First-principles data

Calculations on the (11-20) surface of SiGe (P-3m1) (7.9 Å film, hydrogen-capped) with DFT-PBE yield a distance between the film's outermost nuclei other than H of 6.000 Å and a shortest distance between two atoms other than H of 2.364 Å.
Calculations on the (10-11) surface of C (R-3) (10.3 Å film, hydrogen-capped) with DFT-PBEsol yield a distance between the film's outermost nuclei other than H of 9.369 Å and a shortest distance between two atoms other than H of 1.455 Å.
With DFT-PBEsol, we obtain for the (110) surface of SnGe (F-43m) (8.6 Å film, hydrogen-capped) a distance between the film's outermost nuclei other than H of 6.400 Å and a shortest distance between two atoms other than H of 2.621 Å.
With DFT-PBEsol, we obtain for the (001) facet of elemental silicon-I (H-terminated 9.5 Å slab) a distance between the film's outermost nuclei other than H of 8.090 Å and a shortest distance between two atoms other than H of 2.339 Å.
Calculations on the (001) facet of germanium-III (H-terminated 5.3 Å slab) with DFT-PBE yield a distance between the film's outermost nuclei other than H of 3.998 Å and a shortest distance between two atoms other than H of 2.442 Å.
With DFT (r2SCAN), we obtain for the (100) facet of Si$_3$GeSn$_2$ (Imm2, no. 44) (H-terminated 8.2 Å slab) a distance between the film's outermost nuclei other than H of 6.431 Å and a shortest distance between two atoms other than H of 2.346 Å.
With DFT-PBE, we obtain for the (10$\bar{1}$0) facet of Ge$_3$Si (P6$_3$mc, no. 186) (H-terminated 3.5 Å slab) a distance between the film's outermost nuclei other than H of 2.254 Å and a shortest distance between two atoms other than H of 2.414 Å.
With DFT-PBEsol, we obtain for the (0001) surface of hexagonal diamond Sn (P63/mmc) (7.6 Å film, hydrogen-capped) a distance between the film's outermost nuclei other than H of 4.612 Å and a shortest distance between two atoms other than H of 2.804 Å.
Calculations on the (100) facet of GeSi$_5$ (Imm2, no. 44) (H-terminated 7.8 Å slab) with DFT-PBE yield a distance between the film's outermost nuclei other than H of 5.846 Å and a shortest distance between two atoms other than H of 2.355 Å.
With DFT-PBEsol, we obtain for the (10$\bar{1}$1) facet of SnGe$_2$ (P$\bar{3}$m1, no. 164) (H-terminated 3.4 Å slab) a distance between the film's outermost nuclei other than H of 0.843 Å and a shortest distance between two atoms other than H of 2.438 Å.
Calculations on the (100) facet of SnSi$_3$ (C2/m, no. 12) (H-terminated 13.2 Å slab) with DFT (r2SCAN) yield a distance between the film's outermost nuclei other than H of 10.97 Å and a shortest distance between two atoms other than H of 2.350 Å.
With DFT-PBEsol, we obtain for the (11$\bar{2}$0) facet of SnSi$_2$Ge$_3$ (P3m1, no. 156) (H-terminated 6.1 Å slab) a distance between the film's outermost nuclei other than H of 4.322 Å and a shortest distance between two atoms other than H of 2.392 Å.